Calculated properties

Calculations on the reaction O-H* + AlMeCl2 → O-AlCl2* + CH4 (first ligand exchange) on hydroxylated α-Al<sub>2</sub>O<sub>3</sub>(0001) with 15.3 bridging OH per nm² (1.37 nm² cell) with r2SCAN+rVV10 (remark: charges from the smooth valence density) yield a Bader charge on the reacting H atom in the transition state of 0.48 e, a Bader charge on the reacting Al atom in the transition state of 2.46 e and a Bader charge on the reacting C atom in the transition state of -0.57 e.